Crystal  Symmetry  System  Method  Remark  Result
In₃TeSe₃  No. 148  -  r2SCAN+rVV10  -  lowest antisite pair formation energy 2.58 eV
Y₂UN₃  No. 71  -  DFT-r2SCAN  -  formation energy per atom -1.8 eV atom⁻¹
GeMo₂O₆  No. 60  (3 1 0) surface plane  DFT-r2SCAN  -  surface energy 0.9 J m-2
terbium pyrogermanate  No. 227  -  DFT-HSE06  4f levels left out  calculated bandgap 5.2 eV